Computed values

wurtzite GaN co-doped with Ca (33.3% of cation sites) and Nb (16.7% of cation sites), 0 GPa, one Ga24Ca16Nb8N48 quasirandom supercell, spatially uniform +P to −P switching through P6_3/mmc | r²SCAN+rVV10 (remark: this method missed its lab check; real films switch at far lower fields) | intrinsic switching field from the maximum slope of the energy path, forward: 14.2 MV/cm | backward intrinsic coercive field (maximum-slope estimate from the switching path): 16.9 MV/cm
wurtzite Al0.75Sc0.25N co-doped with 2.08% C and 2.08% O on the anion sublattice, 0 GPa, one Al36Sc12CN46O quasirandom supercell, spatially uniform +P to −P switching through P6_3/mmc | r²SCAN+rVV10 (remark: this method missed its lab check; real films switch at far lower fields) | intrinsic switching field from the maximum slope of the energy path, forward: 16.2 MV/cm | backward intrinsic coercive field (maximum-slope estimate from the switching path): 15.8 MV/cm
polar orthorhombic Pca21 phase of ZrO2 with sulfur on 1.56% of the anion sites, stress-free Zr32O63S supercell, uniform ferroelectric switching through the tetragonal phase | GGA-PBEsol (remark: the same calculation in r2SCAN+rVV10 missed its lab check; probably an upper bound; real films switch at far lower fields) | intrinsic switching field from the maximum slope of the energy path, forward: 11.0 MV/cm | backward intrinsic coercive field (maximum-slope estimate from the switching path): 11.0 MV/cm
polar orthorhombic (Pca21) Hf0.5Zr0.5O2 with Sr on 3.12% of the cation sites and compensating vacancies on 1.56% of the O sites, (111) film at -3% biaxial strain, one quasi-random Zr16Hf15SrO63 cell, uniform polarization reversal with oxygen crossing the cation planes, through Pbcm | GGA-PBEsol (remark: the same calculation in r2SCAN+rVV10 missed its lab check; real films switch at far lower fields) | intrinsic switching field from the maximum slope of the energy path, forward: 15.5 MV/cm | backward intrinsic coercive field (maximum-slope estimate from the switching path): 19.5 MV/cm